DFT results

| compound | symmetry | functional | result |
|---|---|---|---|
| Al2 B1 Ca1 Fe2 | P4/mmm, #123 | r2SCAN | largest sphere-integrated spin magnetic moment 1.84 μ_B; energy of the lowest competing magnetic order relative to the lowest altermagnetic order -137 meV per magnetic atom |
| LaFeZr2N4 | Cmcm | r2SCAN | largest sphere-integrated spin magnetic moment 2.35 μ_B |
| Cl1 F3 Ni1 | P1, #1 | r²SCAN+U+rVV10 | largest sphere-integrated spin magnetic moment 1.61 μ_B |
| Sr2Pb2CuFeO6 | Pnc2 | r²SCAN+U | largest sphere-integrated spin magnetic moment 3.86 μ_B; energy of the lowest competing magnetic order relative to the lowest altermagnetic order -2.7 meV per magnetic atom |
| O8 Sn1 Ta1 Ti2 | Cmmm, #65 | r²SCAN+U | largest sphere-integrated spin magnetic moment 0.35 μ_B |
| Cr2 Li1 O8 Pa1 | I-4m2, #119 | r2SCAN | largest sphere-integrated spin magnetic moment 1.38 μ_B |
| Al2 Fe1 Ti1 | P4/mmm, #123 | r2SCAN | largest sphere-integrated spin magnetic moment 2.59 μ_B |
| Hf3FeSi3 | C2/m | r2SCAN | largest sphere-integrated spin magnetic moment 1.46 μ_B |
| Ir1 Mn4 Ta1 | F-43m, #216 | r2SCAN | largest sphere-integrated spin magnetic moment 2.84 μ_B; energy of the lowest competing magnetic order relative to the lowest altermagnetic order -11 meV per magnetic atom |
| CsNa2MnO4 | I-42m | r²SCAN+U | largest sphere-integrated spin magnetic moment 1.57 μ_B |
| Fe1 Mo2 W1 | Cmm2, #35 | r2SCAN | largest sphere-integrated spin magnetic moment 2.70 μ_B |
| Ti3TaPd | C2/m | r2SCAN | largest sphere-integrated spin magnetic moment 0.47 μ_B |
| C1 Ge1 Mn3 | Cmcm, #63 | r2SCAN | largest sphere-integrated spin magnetic moment 2.78 μ_B; energy of the lowest competing magnetic order relative to the lowest altermagnetic order -71 meV per magnetic atom |
| ZnFeP2O7 | P-1 | r²SCAN+U | largest sphere-integrated spin magnetic moment 3.36 μ_B |
| Cr8 P5 | Amm2, #38 | r2SCAN | largest sphere-integrated spin magnetic moment 3.11 μ_B |
| Cr1 Fe1 Li2 O8 P2 | P2₁/m, #11 | r²SCAN+U | largest sphere-integrated spin magnetic moment 3.46 μ_B |
| Ag1 Al1 Cs1 F6 | Pnma, #62 | r2SCAN | largest sphere-integrated spin magnetic moment 0.53 μ_B; energy of the lowest competing magnetic order relative to the lowest altermagnetic order -0.2 meV per magnetic atom |
| Fe1 Ge2 La1 | Cmmm, #65 | r2SCAN | largest sphere-integrated spin magnetic moment 2.46 μ_B |
| Br6 Hg1 In1 U1 | P-31c, #163 | r²SCAN+U | largest sphere-integrated spin magnetic moment 1.36 μ_B |
| Cu3 I2 O6 Se2 | C2/m, #12 | r²SCAN+U+rVV10 | largest sphere-integrated spin magnetic moment 0.63 μ_B |
| Ba2 Cu2 Np1 S5 | C2/m, #12 | r2SCAN | largest sphere-integrated spin magnetic moment 3.00 μ_B |
| Fe2 O7 Ta2 | C2/m, #12 | r²SCAN+U | largest sphere-integrated spin magnetic moment 3.46 μ_B |
| Ce1 Hf1 Na2 Se4 | P2/m, #10 | r²SCAN+rVV10 | largest sphere-integrated spin magnetic moment 1.03 μ_B |
| Ga2 Ti3 Zn2 | Cmmm, #65 | r2SCAN | largest sphere-integrated spin magnetic moment 0.75 μ_B |